Simulation summary

Compound; Symmetry; Functional; Calculated band gap [eV]
IrCo5Al6; Cmmm; WC; 0.0